Crystal	Space group	System	Theory	Remark	Result
silver film strained to the in-plane lattice constant of monolayer MoS2	-	-	PBEsol	the same calculation in r2SCAN+rVV10 missed its lab check on wetting	energy per atom to add monolayer 1 from the unstrained bulk metal (negative if it wets) 0.94 eV; energy per atom to add monolayer 2 from the unstrained bulk metal 0.13 eV; energy per atom to add monolayer 3 from the unstrained bulk metal 0.01 eV; change in surface energy from the first monolayer, against the bulk metal 1.76 J/m²; binding energy per atom of the first monolayer against free atoms (positive if bound) 2.15 eV
zinc-blende Si0.5Ge0.5	-	gallium-on-silicon substitution, alloy with ordered site occupancies, energetically preferred defect structure taken separately for each charge	HSE06	not checked against measurements	change in formation energy at a hydrostatic volume change of -1.5% (charge -1, Fermi level at the valence band top) 29 meV; change in formation energy at a hydrostatic volume change of +1.5% (charge -1, Fermi level at the valence band top) -29 meV; change in formation energy at -2% biaxial strain in the (001) plane (charge -1, Fermi level at the valence band top) -52 meV; change in formation energy at +2% biaxial strain in the (001) plane (charge -1, Fermi level at the valence band top) -226 meV; change in formation energy at -1% strain under uniaxial stress along [110] (charge -1, Fermi level at the valence band top) -60 meV; change in formation energy at +1% strain under uniaxial stress along [110] (charge -1, Fermi level at the valence band top) -54 meV
the reaction Rh(acac)3* + O* → Rh(acac)2* + CH3C(O)2CHC(CH3)O* on Rh(111)	-	acac: acetylacetonate	r2SCAN+rVV10//rev-vdW-DF2	this method puts whole depositions too far uphill; the slab's lower magnetic state isn't used	reaction energy (each species adsorbed separately) -0.56 eV
dissociative electron ionisation of isolated Co(CO)4 (products: Co(CO)3, CO⁺, 2 e⁻)	-	-	B2GP-PLYP-D3(BJ)//ωB97X-D3(BJ)	not checked against measurements; spin-contaminated	thermochemical threshold energy at 0 K 15.78 eV
antipolar orthorhombic (Pbca) ZrO2 with Gd on 6.25% of the cation sites and compensating vacancies on 1.56% of the O sites	-	clamped to the polar phase's (001) plane at +2% biaxial strain, in its own lowest orientation, one quasi-random Zr30Gd2O63 cell	r2SCAN+rVV10	not checked against measurements	shortest edge of the pseudocubic cell 4.976 Å; middle edge of the pseudocubic cell 5.190 Å; longest edge of the pseudocubic cell 5.382 Å
amorphous InZnO_x (In/Zn = 2/1)	-	In atom (bonded to 6 O; 2.82 Å from the defect) at interstitial H (charge -1; as a hydroxyl; nearest metals Zn at 2.6 Å, In at 2.7 Å, In at 2.8 Å, Zn at 2.9 Å and In at 3.1 Å)	HSE06 on r2SCAN geometries	such values missed their lab check, which had only other elements; a learned potential made the glass; it may ionize in a larger cell; metals trap two of the electrons, and in HSE06 such forms are almost never as stable as charge +1; the sign means little, as η is near 1	quadrupole coupling C_Q of ¹¹⁵In 196 MHz
Ag	Fm-3m	free-standing (111) slab, 2.37 nm thick,, 10-layer slab at 300 K, current in the [1-21] direction	r2SCAN	not checked against measurements	ballistic conductance per width 25.8 G₀/nm; ballistic conductance per cross-sectional area 0.845 ×10¹⁵ S/m²; ratio to the bulk's ballistic conductance per area 0.973; ratio to the bulk's conductivity (at the same constant relaxation time) 0.954
+2 charge state of the peroxide created when holes self-trap in amorphous 3:1:1 In-Ga-Zn oxide	-	within a few Å of an O site at E_V, initially d(O–Zn) = 1.88, 1.97 Å and d(O–In) = 2.09 Å, E_F = E_C, vs. defect-free film	r2SCAN	a learned potential made the glass; not checked against measurements, and a related check on crystals missed; one site in one model; the holes would rather be in the valence band	formation energy (charge +2) 2.83 eV
SiMe3(NMe2) adsorbed on bare wurtzite ZnO(10-10)	-	molecular adsorption, coverage 0.75 nm⁻²	HSE06-D3//r2SCAN+rVV10	not checked against measurements	adsorption energy (negative if bound) -1.63 eV
alpha-quartz SiO2	P3_221	silicon interstitial, charge +1, spin 1/2, about C1 symmetry, nucleus: O with 2 Si at 1.61 to 1.63 Å, part of the defect, 5.36 Å from the atom with the most spin	HSE06	the state is in doubt	principal ¹⁷O hyperfine value (smallest in size) -0.01 MHz; principal ¹⁷O hyperfine value (middle in size) -0.08 MHz; principal ¹⁷O hyperfine value (largest in size) -0.37 MHz; core-polarization part of the isotropic ¹⁷O hyperfine coupling 0.06 MHz
amorphous In-Ga-Zn-O (In:Ga:Zn = 1:1:4)	-	O atom (neighbours Ga at 1.84 Å (which has 4 O), Zn at 1.91 Å (4 O), Zn at 1.94 Å (4 O)), quenched sample no. 4, free of defects, convolved with a 1 eV broadening function, energies calibrated on the observed peak of ZnO	r2SCAN with a full core hole	such values missed their lab check; a learned potential made the glass	onset of the O K-edge absorption (where the cross-section reaches 0.25 Mb) 532.06 eV; centroid of the O K-edge absorption (over 528 to 548 eV) 538.60 eV; peak energy of the O K-edge absorption (1st of 2 peaks) 535.0 eV; peak energy of the O K-edge absorption (2nd of 2 peaks) 537.0 eV
amorphous Si3N4 with 4.3×10¹⁴ cm⁻² NH2 and 4.3×10¹⁴ cm⁻² NH	-	reaction RuO4 → RuO4* (in which the surface's Si-N bond parts) at a full inhibitor layer of CF3COOH (bound by CF3COOH + NH2* → C2O2F3* + NH3; 3.4 per nm²), 1.16 nm² slab cell, gas phase at 10 Pa	transition-state theory on r2SCAN+rVV10	not checked against measurements; from a constrained structure, not a true saddle; its edge-sharing tetrahedra may be unusually reactive; one patch of a glass that a learned potential made; the slab has a lower form; with estimated vibrations	Arrhenius activation energy of the reaction from the adsorbed state (250 °C) 3.55 eV; log10 of the prefactor of the reaction from the adsorbed state in s⁻¹ (250 °C) 12.3; log10 of the rate constant of the reaction from the adsorbed state in s⁻¹ (250 °C) -21.9; log10 of the reaction probability per collision (250 °C) -32.5
wurtzite AlN containing 16.7 at.% boron relative to total cations	-	fully relaxed Al40B8N48 supercell, one special quasi-random structure	HSE06	not checked against measurements	lattice constant a 3.017 Å; lattice constant c 4.835 Å
asymmetric (-7 -1 -4)/(-1 -2 3) grain boundary with 69° misorientation in θ-CuAl2	-	-	PBEsol	not checked against measurements; a lower structure may exist	grain boundary energy 0.45 J/m²
Co⁺ + O + 2e⁻ channel of gas-phase CoO electron ionization	-	-	PBE0-D3(BJ)//ωB97X-D3(BJ)	not checked against measurements	thermochemical threshold energy at 0 K 11.52 eV
the gas-phase dissociative ionization e⁻ + CoOCl2 → CoOCl + Cl⁺ + 2 e⁻	-	-	B2GP-PLYP-D3(BJ)//ωB97X-D3(BJ)	not checked against measurements; the double hybrid and the other functionals disagree	thermochemical threshold energy at 0 K 13.69 eV
stack of MoSe2, WSe2 and WSe2 (bottom to top) in AbA BaB CbC stacking	-	stacking sequence read from the bottom up, capital letters denote anions, lattice-matched by strain	HSE06 on r2SCAN+rVV10 geometries	not checked against measurements	calculated band gap 1.55 eV
Si(111), with one H on each top Si atom, then modified (H replaced by F: 5.2 per nm²)	-	recoil ejection of SiF from the surface, kick along the outward normal to the group SiF as a whole, which has 3 Si-Si bonds to the surface and whose Si lies 1.62 Å below the highest atom, 1.15 nm² cell at 0 K	r2SCAN	-	mean length of its Si-Si bonds to the surface (before the kick) 2.35 Å; Si-F bond length within the group (before the kick) 1.62 Å; total Bader charge of the group (before the kick) -0.18 e
wz-GaN:Sc (50 at.% of cations) with Sc in unbroken [0001] columns	-	no applied stress, Ga24Sc24N48 supercell, polarization reversed uniformly by way of the layered hexagonal phase	PBEsol	not checked against measurements	switching barrier 69.1 meV per formula unit; energy of the reversed state relative to the start, with the dopants left in place -0.1 meV per formula unit
monoclinic HfO2	P2_1/c	barium-on-hafnium substitution, spin magnetic moments of 1 and 0 μB in charge states -1 and -2, respectively	HISS	one charge is never the lowest (negative U); the host also self-traps holes; such values missed their lab check	emission width at 0 K (hole capture at charge -2) 0.46 eV
aq. HO2⁻ oxidation of GeH2(SiH3)-SiH3 (Ge-Si bond, cluster model for SiGe)	-	with 2 extra water molecules treated explicitly, 1 mol L⁻¹ etchant, oxidation via a multistep mechanism	LC-ωPBE-D3(BJ)/SMD//B3LYP-D4	this method missed its lab check	Gibbs energy of the reactant complex relative to the separated reactants (25 °C) 30.9 kJ/mol; Gibbs energy of the intermediate relative to the separated reactants (with the bond whole, 25 °C) 31.6 kJ/mol; Gibbs energy of the second transition state relative to the separated reactants (Ge-O forms, Ge-Si breaks and O-O breaks, 25 °C) 74.1 kJ/mol; Gibbs energy of the product complex relative to the separated reactants (25 °C) -404.6 kJ/mol
(111) surface of iridium with 25% of its fcc hollows occupied by oxygen in a 2×2 superstructure	-	surface O atom (bonded to Ir, and to Mo of the adsorbate; 0.8 Å above the adsorbate-free surface's top heavy atom) beside intact adsorbed MoF6, 0.98 nm⁻² coverage	r2SCAN ΔSCF on r2SCAN+rVV10 geometries	its lab check passed, but had no case like this; partly dissociated, with a bond stretched by over 18%; a bond of the surface opens	core-level O 1s binding energy (from the Fermi level, calibrated to one measured line) 530.28 eV
wurtzite AlN co-doped with Zn (8.33% of cation sites) and Hf (8.33% of cation sites)	-	(0001)-oriented film at +2% biaxial strain, single Al40Zn4Hf4N48 special quasirandom structure	HSE06 on r2SCAN+rVV10 geometries	this method missed its lab check	calculated band gap (counting any defect levels) 3.70 eV
5-layer stack of BN in Ab Bc Ca Bc Ab stacking	-	site letters run upward through the stack, cations lowercase and anions uppercase	rev-vdW-DF2 with spin-orbit coupling	not checked against measurements	mean electrostatic potential at layer 2's atoms minus layer 1's (from the bottom) 163.0 mV; mean electrostatic potential at layer 3's atoms minus layer 2's (from the bottom) 137.1 mV; mean electrostatic potential at layer 4's atoms minus layer 3's (from the bottom) -137.1 mV; mean electrostatic potential at layer 5's atoms minus layer 4's (from the bottom) -163.0 mV
reaction SiH(OH)2-SiH3 + HF2⁻ (Si-Si cleavage, aqueous, Si cluster model)	-	1 M etchant, 3 more waters treated explicitly, associative channel	r2SCAN-D4/SMD//B3LYP-D4	this method missed its lab check	Gibbs energy barrier at 25 °C (largest rise from the reactants or any minimum reached first) 49.0 kJ/mol; log10 of the Eyring rate per bond in s⁻¹ (25 °C, 1 mol/L of etchant) 4.2
Ge(110), with one H on each top Ge atom	-	etch step (*Ge)(*GeH)2GeH + H2O(g) + NH3(g) → (*Ge)(*GeH)2Ge(OH) + H2(g) + NH3(g) (H2O replacing H, with NH3 as the proton's relay), 1.36 nm² cell	r2SCAN+rVV10	this method missed its lab check on barriers	activation barrier (from the adsorbed state) 1.46 eV; transition-state energy (relative to the separated reactants) 0.86 eV; reverse barrier (from the adsorbed products) 1.21 eV
low-density non-crystalline InGaZnO4 (mass density 5.24 g/cm³)	-	O atom (bonded to 1 In, 2 Ga and 1 Zn at 1.87 to 2.37 Å), quenched, defect-free, sample ID 6	r2SCAN with semicore states	such values missed their lab check; a learned potential made the glass; the sign means little, as η is near 1	quadrupole coupling C_Q of ¹⁷O 2.73 MHz
3C-SiC	F-43m	magnesium-on-carbon substitution, charge state +4, Mg relaxed off-center, resembling an interstitial–vacancy pair	PBEsol (partly with r2SCAN force constants) + T-matrix	not checked against measurements; the defect's scattering is probably a little low; a weak resonance can come from the cell's size; from a small supercell, whose images affect the defect strongly	resonant phonon-scattering frequency 3.9 THz
C2/m β-Ga2O3 with 8.33% Hf-for-Ga substitution (3.2×10²¹ dopants per cm³)	-	uncharged dopants in a regular array, each next to 6 oxygen atoms, r2SCAN lattice as before doping, SOC ignored	r2SCAN	not checked against measurements	number of free electrons per dopant 1
Y on the Hf sublattice paired with a missing O atom at the 180° ferroelectric domain wall on (100) in polar orthorhombic (Pca2₁) HfO2	-	with the tetragonal pattern reversed and the polar layers in register, charge +1, defect at (0, 0, 0) and (0.25, -0.25, 0.25) of the non-polar parent's cell, 3-fold O site, one defect per 51 Å² of wall, wall moving with oxygen crossing the cation plane	r2SCAN+rVV10	not checked against measurements	barrier for the same area of wall without the defect 0.097 eV
the reaction AlH(CH3)Cl* → AlH(CH3)* + Cl* on Al/Ir-terminated IrAl(110)	-	-	RPBE//rev-vdW-DF2	-	energy of the transition state relative to the gas-phase reactant -1.99 eV
the sublimation Cu2(C10H19N2)2(s) → Cu2(C10H19N2)2(g) (C10H19N2 has SMILES CC(C)(C)N=C1CCC(C)(C)[N-]1)	-	molecular crystal, space group P21/c, 2 formula units per primitive cell	rev-vdW-DF2	this method missed its lab check on differences between like compounds	change in zero-point energy on sublimation -1.3 kJ/mol